| Formula | Space group | Method | Result |
|---|---|---|---|
| InGaAlAs3 | P3m1, #156 | GFN1-xTB (tight binding) | single-crystal elastic constant C44 13.86 GPa; νH 0.361; calculated Vickers hardness (empirical relation) 2.779 GPa; polycrystalline longitudinal sound velocity 4.090 km s⁻¹; transverse elastic wave velocity in the polycrystal 1.906 km s⁻¹; elastic Debye temperature θD 222.0 K |
| CuInSn2 | P-6m2 | GGA-PBEsol | volume 23.1 Å^3/atom |